Calculated properties

[HSE06 hybrid DFT] cassiterite (stannic oxide), Zn_Sn center, charge +2, spin 2, about C2v symmetry, nucleus: Sn with 6 O at 2.02 to 2.19 Å, 3.72 Å from the atom with the most spin, mean of 4 alike (remark: a lower, rearranged state exists; the isotropic part lacks core polarization): tin-119 hyperfine tensor eigenvalue with the smallest absolute value = 28.1 MHz, ¹¹⁹Sn hyperfine A-tensor eigenvalue with the second-largest absolute value = 29.6 MHz, A(¹¹⁹Sn) principal value (largest in magnitude) = 32.7 MHz